First-principles data

formula; case; functional; surface energy σ [J m-2]
3C-IrSrO₃; (010) surface; r²SCAN; 1.28